{"formula": "t-hafnium(IV) oxide", "xc": "r2SCAN", "E_f [eV per atom]": -3.8, "experiment": "HfO2 (phase not stated): formation enthalpy -1094 kJ/mol"}
{"formula": "Heusler Co₂TiSi", "xc": "r2SCAN", "G [GPa]": 117, "modulus of elasticity [GPa]": 298}
{"formula": "NaSrAs", "sg": "P-62m", "xc": "HSE06", "calculated minimum direct band gap [eV]": 1.55, "calculated band-gap energy (incl. SOC) [eV]": 1.50}
{"formula": "rhombohedral aluminium selenate", "sg": "R3̄, rhombohedral", "xc": "HSE06", "calculated minimum direct band gap [eV]": 5.81, "calculated band-gap energy (incl. SOC) [eV]": 5.80, "density [g/cc]": 3.57, "signed distance to the hull of all other phases (positive above) [meV atom⁻¹]": -19, "experiment": "density 3.62 g/cm³ (rhombohedral, powder, X-ray density)"}
{"formula": "monoclinic Bi1 La1 O4", "sg": "C2/c, monoclinic", "xc": "r2SCAN", "density [g/cc]": 7.67, "signed distance to the hull of all other phases (positive above) [meV atom⁻¹]": 18, "cohesive energy per atom [eV per atom]": 5.09}
{"formula": "trigonal Ni15 Si24 Ta1", "sg": "P3m1, trigonal", "case": "isolated Ta solute atom", "xc": "r2SCAN", "remark": "with the Ta on Si", "enthalpy of solution of the dopant [eV]": 0.41, "enthalpy of solution of the dopant at saturation [eV]": 1.63, "dopant relaxation volume [Å³]": 5.8, "solute-vacancy binding energy [eV]": 0.03}
{"formula": "Rb2PbO2", "sg": "P-1", "xc": "r2SCAN+rVV10", "volume [Å3/atom]": 24}
{"formula": "rhombohedral N3 Sc1 W1", "sg": "R3c, rhombohedral", "xc": "r2SCAN", "ionisation energy of a hydrogen-like donor [meV]": 3.1, "hydrogenic donor radius [Å]": 38.6, "static dielectric constant for point-charge screening": 61.4}
{"formula": "cubic spinel zinc gallium oxide", "xc": "PBEsol", "calculated minimum direct band gap [eV]": 2.69, "calculated band-gap energy (incl. SOC) [eV]": 2.50}
{"formula": "Y2MgO", "sg": "R-3m", "xc": "r2SCAN", "volume [Å3/atom]": 21}
{"formula": "tetragonal Ge1 Mn1 Zn1(001) surface", "sg": "P4/nmm, tetragonal", "xc": "RPBE", "RPBE ΔE_ads(*H) [eV]": 0.07, "RPBE ΔE_ads(*N) [eV]": 1.37, "ΔE_H* − ΔE_N* (RPBE) [eV]": -1.30}
{"formula": "orthorhombic Cd1 Ce1 Cs1 Te3", "sg": "Cmcm, orthorhombic", "xc": "r2SCAN+rVV10", "density [g/cc]": 5.48, "signed distance to the hull of all other phases (positive above) [meV atom⁻¹]": -30, "cohesive energy per atom [eV per atom]": 3.65}
{"formula": "tetragonal Cr4 Ta11", "sg": "P4₂/mnm, tetragonal", "xc": "r2SCAN", "density [g/cc]": 14.45, "signed distance to the hull of all other phases (positive above) [meV atom⁻¹]": 70, "cohesive energy per atom [eV per atom]": 6.70, "total DOS at the Fermi energy [per eV per atom]": 0.63}
{"formula": "rhombohedral Cr1 S8 Ti3", "sg": "R3̄m, rhombohedral", "xc": "r2SCAN+rVV10", "barrier height for layer gliding [meV/Å²]": 3.17, "sliding barrier ΔE_slide (larger value if there are two inequivalent gaps) [meV/Å²]": 3.17}
{"formula": "triclinic Al31 B1 Ba16 O64", "sg": "P1, triclinic", "xc": "r2SCAN", "magnetic moment per atom [μB per atom]": 0.0}
{"formula": "SrY2O4", "sg": "Pnma", "case": "Ca on Y's site", "xc": "derived from HSE06, and from the study of a defect (r2SCAN, against HSE06's band edges, with one trapped carrier's self-interaction removed)", "impurity acceptor level depth, measured from the closest band edge [eV]": 0.97}
{"formula": "monoclinic Ca2 N3 Ta1", "sg": "C2/c, monoclinic", "case": "neutral nitrogen vacancy, N-rich limit", "xc": "r2SCAN", "defect formation energy [eV]": 3.6}
{"formula": "monoclinic Al12 La1 N24 Sc11", "sg": "Pm, monoclinic", "xc": "HSE06", "volume [Å3/atom]": 12}
{"formula": "orthorhombic Al3 La1 O7 Sr1", "sg": "Cmm2, orthorhombic", "xc": "r2SCAN+U, at the ground state's structure", "estimated depth of the Ce³⁺ 5d level below the conduction band edge [eV]": 0.44}
{"formula": "trigonal Ga1 Ge1 O3", "sg": "P3̄1m, trigonal", "xc": "the study of doping limits (r2SCAN, against HSE06's band edges)", "n-type pinning energy below the CBM [eV]": 0.68, "p-type Fermi-level pinning energy above the valence-band maximum [eV]": 2.26, "lower of the n-type and p-type doping limits [eV]": 0.68}
{"formula": "K16Si7CSe8S16", "sg": "Cm", "xc": "r2SCAN+rVV10", "E_f [eV per atom]": -1.2}
{"formula": "Tl2Cu2SnS4", "sg": "Ibam", "xc": "PBEsol", "magnetic moment per atom [μB per atom]": 0.0}
{"formula": "cubic La4 N1 Zn2", "sg": "Fd3̄m, cubic", "xc": "r2SCAN", "density [g/cc]": 6.55, "signed distance to the hull of all other phases (positive above) [meV atom⁻¹]": 62, "cohesive energy per atom [eV per atom]": 3.95, "total DOS at the Fermi energy [per eV per atom]": 0.66}
{"formula": "monoclinic In2 O9 Y4", "sg": "P2₁/c, monoclinic", "xc": "r2SCAN", "volume [Å3/atom]": 15}
{"formula": "6H-SiC", "sg": "P63mc", "case": "Ni on Si's site", "xc": "the study of a defect (r2SCAN, against HSE06's band edges)", "defect formation energy at mid-gap under the most favorable growth conditions [eV]": 4.16}
{"formula": "orthorhombic As4 Ba3 Na4", "sg": "Immm, orthorhombic", "xc": "r2SCAN+rVV10", "magnetic moment per atom [μB per atom]": 0.0}
{"formula": "tetragonal Cd1 Mg2 Se5 Zn2", "sg": "I4̄m2, tetragonal", "xc": "r2SCAN+rVV10", "ionisation energy of a hydrogen-like donor [meV]": 34.5, "hydrogenic donor radius [Å]": 25.0, "static dielectric constant for point-charge screening": 8.3}
{"formula": "hexagonal Li1 Sb3 Ti5", "sg": "P6₃/mcm, hexagonal", "xc": "r2SCAN+rVV10", "volume [Å3/atom]": 18}
{"formula": "orthorhombic Cu1 Ge3 V12", "sg": "Pmmm, orthorhombic", "xc": "r2SCAN", "calculated energy band gap [eV]": 0.0}
{"formula": "trigonal Te2 Tl1 Zr1(101̄2) surface", "sg": "P3̄m1, trigonal", "xc": "r2SCAN", "electron work function [eV]": 3.9}
{"formula": "CaLaFeMoO6", "sg": "Pc", "xc": "r2SCAN+U", "magnetic moment per atom [μB per atom]": 0.3}
{"formula": "rhombohedral BiAlO₃", "xc": "DD-RSH-CAM with spin-orbit coupling", "calculated energy band gap [eV]": 4.3}